HfFeAl$_5$ (space group P4/mmm), at 5 GPa / hybrid DFT (HSE06) / computed band gap: 0.0 eV